DFT results

TiZrNTe₂ in R3m, sheet, 2-layer-thick film / r²SCAN (remark: doubtful) / vacuum work function 4.47 eV
CdHg₂S₃ in P3m1, (112̄0) slab, 8.5 Å thick layer / GGA-PBE / E_vac − E_CBM 4.74 eV
InGa₂P₃ in P6₃mc, (101̄0) slab, 3.4 Å thick layer / HSE06@PBE / calculated min. direct gap 2.768 eV
LaPtNiSi₂ in I4mm, (100) slab, 6.3 Å thick layer / GGA-PBEsol / vacuum work function 4.05 eV
Ge₂SiN₄ in Cc, neutral nitrogen vacancy (site 3 of 4), cell size N_atoms = 28 / GGA-PBEsol / average outward displacement of the defect's nearest neighbors -0.085 Å / maximum host-atom displacement Δr_max 0.252 Å
VSnS₄ in P2/m, tin-site antimony, 1 in every 4 substituted / PBE+D3(BJ) (remark: not the ground state) / cell parameter a 5.435 Å / unit-cell edge length b 3.442 Å / unit-cell edge length c 6.274 Å / average distance from the impurity site to the 6 nearest atoms 2.566 Å / atomic volume change ΔΩ/Ω0 0.381 %
SrPd2As2 in P4/nmm, (100) surface, 9.0 Å film / GGA-PBE / electronic density of states near the Fermi level (within about 0.2 eV) 0.545 states/eV per atom
In₂GaTe₄ in P3m1, sheet, 2-layer-thick film / PBE+D3(BJ) / average nearest-neighbor distance ⟨dNN⟩ 2.778 Å / vertical distance between the top and bottom atoms 25.55 Å / average interlayer spacing 14.30 Å
CsKBrI in Pmm2, neutral bromine vacancy, +1% biaxial strain in the (100) plane of the ordered structure, 32-atom supercell / HSE / calculated largest energy gap near the Fermi level 4.254 eV / largest single-site spin moment (m_max) 0.013 μB
MgZnO₂ in Pmc2₁ / HSE06@PBE / calculated band gap 3.89 eV [experiment: Mg0.5Zn0.5O (alloy): band gap 4.5 eV (film)]
CdHgSeTe in P3m1, (112̄0) slab, 4.6 Å thick layer / r²SCAN / E_vac − E_CBM 3.67 eV
NiO in Fm-3m, (001) surface, 8.4 Å film / revPBE (remark: not the ground state; doubtful: it includes the strain energy of another functional's geometry) / surface energy γ 0.40 J/m2